DFT results

| Compound | Space group | Functional | Enthalpy of formation [eV per atom] |
|---|---|---|---|
| SOF₂ (thionyl difluoride) | P2₁ | r2SCAN+D4 | -1.63 |